holmium vanadate (HoVO₄) (space group I4₁/amd) / r²SCAN+rVV10, averaged at 300 K / mean hole mass 4.09 mₑ